Simulation summary

Calculations on Br2HfI4Ru (space group C2/m) with HSE06+D3 yield a mass density of 5.546 g/cm^3, a ⟨d_NN⟩ of 2.633 Å, an a-axis length of 6.980 Å, a length of lattice vector b of 12.92 Å, a c-axis lattice parameter of 6.304 Å and a conventional unit-cell parameter β of 93.69 degrees.
When Ag2S4SiZn (monoclinic, Pc) is measured, the density is 4.366 g/cm³ (calculated from X-ray cell). Calculations on wurtz-stannite Ag2S4SiZn with r2SCAN yield a mass density of 4.371 g/cm^3, a ⟨d_NN⟩ of 2.254 Å, an a-axis length of 7.321 Å, a length of lattice vector b of 7.045 Å, a c-axis lattice parameter of 6.444 Å and a mean bond length between the Ag site and its 4 nearest neighbours of 2.554 Å.